Computed values

[GGA-PBEsol] diffusion of the interstitial H in bulk C11b WSi2 (remark: not checked against measurements): E_mig = 0.37 eV